HSE06-D3(BJ)//r²SCAN+rVV10 run on Si(100)(2×1)-I, one I atop each dimer atom, etch step (*Si)2(*SiI)SiI + I2(g) → (*Si)2SiI2 + *SiI2 (I2 breaking the Si-Si dimer bond), cell area 1.18 nm² (remark: r2SCAN+rVV10 missed its lab check on barriers; a ligand bridges two atoms, which the equation doesn't show; a lower path may exist; includes the strain of a crowded layer; other bonds change too) finished: backward reaction barrier = 0.76 eV
r²SCAN+rVV10 run on hydroxylated (101) surface of α-cristobalite SiO2 with 4.9 single silanol groups nm⁻², etch step (*NH)2(*O)SiF + HF(g) + HF(g) → (*NH)(*O)SiF2···*NH2 + HF(g) (HF adding across the Si-N back bond, with a second HF as the proton's relay; NH in place of two of the site's O neighbours), cell area 1.63 nm² (remark: this method missed its lab check on barriers; a higher saddle may lie on the way; the saddle covers only a later part of the step; the saddle covers only part of the step) finished: energy barrier of the back reaction from the adsorbed products = 0.34 eV